Computed values

r2SCAN on HSE06 geometries run on monoclinic HfO₂ [P2₁/c], fluorine interstitial next to a fluorine dopant on an oxygen site, charge +1, spin 1/2, on the O site with 3 Hf at a mean 2.08 Å, about C1 symmetry, nucleus: Hf with 7 O at 2.05 to 2.24 Å, 3.06 Å from the atom with the most spin (remark: a lower, rearranged state exists; the isotropic part lacks core polarization) finished: Hf-177 isotropic HFCC = -5.96 MHz, axial part (A∥ − A_iso)/2 of the ¹⁷⁷Hf hyperfine tensor = -0.18 MHz